Compound, Symmetry, System, Theory, Remark, Result
cassiterite (SnO2), -, "Ta_Sn–V_Sn, charge -3, atom: Ta with 6 O at 1.83 to 2.15 Å, part of the defect", HSE06 ΔSCF on r²SCAN geometries, "such values missed their lab check, which had only other elements; the frozen core may make Ta's shifts 10 to 20% too large", Ta 4f core-level binding energy shift relative to substitutional Ta on the Sn site in charge state +1 -2.33 eV
alpha-Al2O3, R-3c, "interstitial Ta, charge +3, atom: Ta with 6 O at 1.90 to 2.31 Å, part of the defect", r²SCAN ΔSCF, "such values missed their lab check, which had only other elements; the frozen core may make Ta's shifts 10 to 20% too large", Ta 4f core-level binding energy shift relative to substitutional Ta on the Al site in charge state +2 -2.42 eV; initial-state contribution to the Ta 4f core-level shift relative to substitutional Ta on the Al site in charge state +2 -2.46 eV; final-state screening term in ΔEB(Ta 4f) relative to Ta_Al(q = +2) 0.04 eV